We ran DFT (r2SCAN) on the (111) face of gallium arsenide (No. 216) (stepped slab, thickness 19.6 Å, in-plane cell 8.02 Å × 8.02 Å, cell angle 60°) (remark: may depend on the slab's thickness; may be a surface state) and found that its depth of the highest occupied level below the vacuum level, smaller of 2 distinct values is 4.45 eV and its larger of the 2 distinct ionization energies is 4.81 eV. We ran r2SCAN on HSE06 geometries on Hf on Si's site next to Hf on Si's site in α-quartz SiO2 (P3221) (charge +1, spin 1/2, about C1 symmetry) and found that its total spin population on the Hf atoms is -0.03 electrons, its total spin population on the O atoms is 1.03 electrons and its total spin population on the Si atoms is 0.00 electrons. We ran DD-PBE0 on HSE06 geometries on Ca on Al's site next to Ca on Al's site in wurtzite AlN (P63mc) (charge 0, spin 1, about C1 symmetry) and found that its total spin population on the Al atoms is -0.01 electrons, its total spin population on the Ca atoms is 0.10 electrons and its total spin population on the N atoms is 1.91 electrons. When O-site vacancy in amorphous quaternary In–Hf–Zn–O, In:Hf:Zn = 3:1:2 (E_F = E_CBM, μ = ½E(O2)) is calculated with DFT (r2SCAN) (remark: a learned potential made the glass; not checked against measurements; some of its traps are shallow in r2SCAN, and may ionise in a larger cell; at some sites another trap is over 1 eV lower), the site-to-site standard deviation of the formation energy in charge state 0 is 0.72 eV. We ran PBEsol on r2SCAN geometries on a Cr atom occupying a Zr lattice site (CrZr) in zirconium nitride (No. 225) (Δμ_i ≤ 0 and vacancy E_f ≥ 0 as the only bounds on the rich limits, no limits from other compounds) (remark: not checked against measurements) and found that its Cr impurity formation energy in the Zr-rich limit, referenced to bulk Cr is 3.16 eV and its Cr impurity formation energy in the N-rich limit, referenced to bulk Cr is 0.19 eV. We ran DFT (r2SCAN) on a Ga atom (with a share of the trapped electrons; neighbours O at 1.85, 1.86 and 1.86 Å; nearest metal Ga at 2.41 Å; 3.45 Å from the defect) at interstitial H (charge -1; as a hydroxyl; nearest metals Ga at 2.3 Å, Zn at 2.5 Å, Ga at 2.7 Å, Zn at 2.8 Å and Ga at 2.9 Å) in amorphous Ga-Zn oxide (Ga:Zn = 2:1) (remark: not checked against measurements; a learned potential made the glass; metals trap two of the electrons; without the cell's charged background, about 0.2 eV higher per unit of positive charge; with the core hole its sign may differ) and found that its initial-state Ga 1s core-level shift (CLS) from the mean Ga binding energy in the defect-free film is -0.46 eV and its ΔE_B(Ga 1s, initial state) with respect to the same site in the defect-free cell is -0.45 eV. When zinc blende ZnO with Li on 8.33% of the cation sites and Al on 8.33% of the cation sites (stress-free, one quasi-random Zn40Li4Al4O48 cell) is calculated with DFT (LDA) (remark: not checked against measurements), the relative energy with respect to the wurtzite phase is -6.1 meV per formula unit. When a Cr atom occupying a Sn lattice site (CrSn) in rutile tin dioxide (net magnetization 2 μB (q = +2), 1 μB (q = +1)) is calculated with HISS (remark: the spin is unsure; such values missed their lab check), the lattice relaxation energy in charge state +2, starting from the relaxed structure of charge state +1 is 1.32 eV, the S_HR in charge state +2, from the geometry of charge state +1 is 41, the effective phonon energy at charge +2, +2/+1 configuration coordinate is 27 meV, the lattice relaxation energy in charge state +1, starting from the relaxed structure of charge state +2 is 1.34 eV, the S_HR in charge state +1, from the geometry of charge state +2 is 40 and the effective phonon energy at charge +1, +2/+1 configuration coordinate is 29 meV. When an Al atom (in C4H10Al; bonded to 2 C, and to 2 O of the surface) of reacted AlEt3 (split into C4H10Al (on Ga and O) and C2H5 (on Ga)) on bare β-Ga2O3(010) (coverage 0.73 per nm²) is calculated with r2SCAN on r2SCAN+rVV10 geometries (remark: the surface is metastable, as it has a lower form; other products may be lower), the atoms-in-molecules (AIM) charge on Al in the ground state is 2.37 e, the Bader charge on core-ionised Al, counting the hole's positive charge is 2.55 e and the adsorbate's uptake of Bader electrons in response to core ionisation (overstates the charge transfer) is 0.31. We ran TASK on interstitial H near the Al2O3/Ge(001) interface (Al2O3 on the lower Ge(001) face, interface 2, 6.8 Å into the Ge, bonded to 2 Ge for q = +1, to 1 Ge for q = -1) (remark: one site in one model; the same calculation in HSE06 missed its lab check) and found that its E(+1/-1) − E_V, with E_V of Ge is 0.33 eV. We ran optB88-vdW//rev-vdW-DF2 on the reaction Ru(Me-amd)2(CO)2(g) + AlH(CH3)2(g) → RuAl(s) + 3 C2H4(g) + 4 HCN(g) + 2 CO(g) + 9/2 H2(g) (Me-amd: N,N'-dimethylacetamidinate) (remark: this method missed its lab check, putting depositions too far uphill) and found that its electronic reaction energy ΔE_r is 9.01 eV, its reaction free energy ΔG(T = 200 °C, p_i = 1 bar for each gas) is 0.15 eV, its reaction free energy ΔG(T = 300 °C, p_i = 1 bar for each gas) is -1.40 eV and its reaction free energy ΔG(T = 400 °C, p_i = 1 bar for each gas) is -2.96 eV. When an O atom (bonded to 2 In and 1 Zn; 3.68 Å from the defect) at interstitial H (charge -1; as a hydroxyl; nearest metals Ga at 2.3 Å, Zn at 2.5 Å, Zn at 2.8 Å, Ga at 2.9 Å and In at 2.9 Å) in amorphous In-Ga-Zn oxide (In:Ga:Zn = 2:3:1) is calculated with LAK on r2SCAN geometries (remark: such values missed their lab check; a learned potential made the glass; it may ionize in a larger cell; metals trap two of the electrons, and in HSE06 such forms are almost never as stable as charge +1), the ¹⁷O quadrupole coupling C_Q (eQV_zz/h) is 4.62 MHz. We ran ωB97M-V//r2SCAN+rVV10 on the reaction HfH2* + F* + H2(g) → HfH3* + HF(g) at a top Hf atom (originally bonded to 6 F; already out on the surface, 6.3 Å from its lattice site) on fluorinated monoclinic HfO2(-111) surface at a F coverage of 18.3 nm⁻² (with surface reconstruction, 1.31 nm² surface cell) (remark: not checked against measurements; includes a rearrangement of the surface; the surface has many rebuilt forms, and lower ones may exist; the surface is metastable, as it has a lower form) and found that its reaction energy ΔE for taking up the ligand is 1.73 eV. When one N2 molecule in glassy GeS2 is calculated with transition-state theory on r2SCAN+rVV10 (remark: not checked against measurements; a learned potential made the glass; uncertain by an order of magnitude or more; a real film may be far more permeable; in some cells the top is approximate, as no saddle converged, or one of the path's saddles is unconfirmed, so the barrier may be too low, or the energy may include a settling of the glass), the log10 of the permeability coefficient in mol/(m·s·Pa) at infinite dilution and 25 °C, median over 5 simulation cells is -23.6, the log10 of the permeability coefficient in mol/(m·s·Pa) at infinite dilution and 200 °C, median over 5 simulation cells is -20.3 and the log10 of the permeability coefficient in mol/(m·s·Pa) at infinite dilution and 400 °C, median over 5 simulation cells is -18.5. When Cl diffusion along the Σ3(112)[1-10] symmetric tilt GB in bcc W is calculated with DFT-PBEsol (remark: the same calculation in r2SCAN missed its lab check; metastable, as the host can rebuild around the defect), the activation energy Q for diffusion parallel to [1-10], incl. any defect formation is 3.40 eV and the activation energy Q for diffusion parallel to [11-1], incl. any defect formation is 3.31 eV. We ran DFT-PBEsol on the band of the O-H stretch of hydrogen-bonded OH bonded to two Al (2 modes per cell) at the reacting site before the step O-H* + HfBr4 → O-HfBr3* + HBr on hydroxyl-covered (0001) face of alpha-Al2O3 with 15.3 bridged OH groups/nm² (1.4 nm² per periodic cell) (remark: such values missed their lab check in r2SCAN+rVV10) and found that its harmonic vibrational frequency (intensity-weighted average) is 3402 1/cm. We ran DFT (r2SCAN) on α-Ga2O3 (R-3c) with Nb on 3.12% of the Ga sites (1.3×10²¹ cm⁻³) (periodic array of neutral dopants, at the undoped r2SCAN lattice, no spin-orbit coupling) (remark: not checked against measurements; dopant states pin the Fermi level, so the carrier count is an estimate) and found that its shift of the valence band maximum on doping, referenced to the host atomic cores is -0.037 eV, its retained spectral weight at the valence band maximum (VBM) is 97 %, its fraction of the valence band edge state on niobium is 0.1 %, its difference in valence band edge energy between spin channels (minority minus majority) is 0.006 eV, its shift of the conduction band minimum on doping, referenced to the host atomic cores is 0.100 eV and its retained spectral weight at the conduction band minimum (CBM) is 96 %. We ran r2SCAN+rVV10//rev-vdW-DF2 on the reaction SiH3N(CH3)2* → SiH2N(CH3)2* + H* on Si-terminated MnP-type RhSi(011) (axes b < a < c) precovered with 3.8 CH2CHCH2 per nm² (slab cell with a surface area of 1.58 nm²) (remark: the same calculation in rev-vdW-DF2 missed its lab check on clean surfaces' barriers; the layer has a lower arrangement that the search missed; the layer rearranges into a higher form than its reference, and a lower one may exist) and found that its E_TS(covered) − E_TS(clean), both relative to the gas phase is 1.08 eV. When Sb on Y's site in cubic Y2O3 (Ia-3) (charge +1, spin 1/2, on the Y site with 6 O at a mean 2.28 Å, about C3 symmetry) is calculated with r2SCAN on HSE06 geometries (remark: this charge is never the stable one), the total spin population on the O atoms is 0.66 electrons, the total spin population on the Sb atoms is 0.27 electrons and the total spin population on the Y atoms is 0.07 electrons. When a Hf atom (bonded to 4 N, and to 2 O of the surface) of intact adsorbed Hf(NMe2)4 on hydroxyl-covered monoclinic ZrO2(-111) with a bridging OH density of 4.5 × 10¹⁴ cm⁻² (areal coverage of 0.75 per square nanometer) is calculated with r2SCAN on r2SCAN+rVV10 geometries (remark: a bond of the surface opens), the atoms-in-molecules (AIM) charge on Hf in the ground state is 2.47 e, the Bader charge on core-ionised Hf, counting the hole's positive charge is 2.48 e and the adsorbate's uptake of Bader electrons in response to core ionisation (overstates the charge transfer) is 0.29. When indium phosphide (No. 186) (wurtzite, (10-10)[-12-10] shear, all other stress components relaxed) is calculated with DFT (r2SCAN), the ΔV/V_0 at shear strain γ = 21% is -1.6 %, the ΔV/V_0 at shear strain γ = 24.5% is -2.3 %, the ΔV/V_0 at shear strain γ = 28% is -3.2 %, the ΔV/V_0 at shear strain γ = 31.5% is -4.2 % and the ΔV/V_0 at shear strain γ = 35% is -5.5 %. We ran DD-PBE0 on HSE06 geometries on the Sc–Ta complex (ScHf–TaHf) in o-hafnium oxide (No. 29) (charge +1, spin 1/2, about C1 symmetry, nucleus: Hf with 7 O at 2.03 to 2.26 Å, 2.24 Å from the atom with the most spin) (remark: the electron may be partly the host's own; the isotropic part lacks core polarization) and found that its isotropic hyperfine coupling constant of ¹⁷⁷Hf is -14.4 MHz and its dipolar ¹⁷⁷Hf hyperfine coupling constant T (A∥ = a_iso + 2T) is 0.27 MHz. When the reaction SiH2Cl2* → SiHCl2* + H* on Si-terminated NbSi2(10-12) precovered with 3.9 N(CH3)2 per nm² (1.53 nm² cell) is calculated with rev-vdW-DF2 (remark: this method missed its lab check on clean surfaces' barriers; an adsorbed state may be short-lived; it may split as it lands; the surface itself rearranges; the layer rearranges into a higher form than its reference, and a lower one may exist; getting through the layer probably has a higher barrier), the forward barrier E_a,fwd, referenced to the adsorbed reactant is 0.13 eV. When the loss of one I atom from adsorbed BI3 to the Mo(321) surface, leaving BI2* and I* is calculated with harmonic transition-state theory on rev-vdW-DF2 (remark: this method missed its lab check on barriers; an adsorbate has partly split; the saddle is mainly another motion than the bond's breaking; a reactant or product has no intact minimum; further bonds break past the saddle), the log10(k_f/s⁻¹) at 200 °C is 10.4, the log10(k_f/s⁻¹) at 300 °C is 10.7 and the log10(k_f/s⁻¹) at 400 °C is 11.0.